DFT results

B3Si (Imma), Se substituting for Si (site 1 of 2), 1 in 16 | DFT-HSE06 (remark: doubtful: the cell isn't fully relaxed) | substitution energy E_sub: 0.34 eV
Sc4PdCu2Ga (R-3m), neutral Cu vacancy, 32-atom cell | DFT-r2SCAN | mean radial displacement of the defect's first coordination shell (positive outward): -0.008 Å | displacement d_max of the most displaced host atom: 0.140 Å
SrAgCrTe3 (010) (P21/m, no. 11), 4.2 Å thick film | r2SCAN+rVV10 | largest local spin magnetic moment μ_spin: 3.417 μ_B
CsMnBiCl6 (11-20) (P312, no. 149), 10.2 Å thick film | DFT-HSE06 | computed energy gap: 3.93 eV
V5Cr3, thin film exposing the (110) face, around 8 angstroms thick, outermost chromium swapped out for titanium | MS1 (remark: doubtful) | DOS near EF (about ±0.2 eV): 1.283 states/eV per atom
CaPt2ZnSi (P4/nmm), neutral Pt vacancy (5-fold site), 30-atom cell, from the pure elements | DFT-r2SCAN | defect formation energy: 2.49 eV
Ti3Pt2Ga (P4/mmm, no. 123), Hg replacing Ga, 1/4 substitution | r2SCAN+rVV10+SOC (remark: doubtful: it includes the strain energy of another functional's geometry) | substitution energy E_sub: 0.91 eV
MgPb2S2Se (P-3m1, no. 164), neutral Se-on-Pb antisite, 24-atom supercell, referenced to the pure elements | r2SCAN+rVV10 | defect formation energy: 2.42 eV